compound  symmetry  functional  shear modulus (VRH average) [GPa]  isotropic Young's modulus in the Voigt–Reuss–Hill (VRH) scheme [GPa]  highest Gamma-point phonon wavenumber of the calculated cell [cm⁻¹]  ΔE_mix vs. Cmcm LaCo2AsN and Cmcm LaFe2AsN [meV/atom]  Poisson's ratio νH in the Hill approximation  polycrystalline longitudinal elastic wave velocity vl [km/s]
LaFeCoAsN  Cmc21  MACE-MPA-0 (machine-learned potential)  57.98  148.4  501.1  4.056  0.280  4.865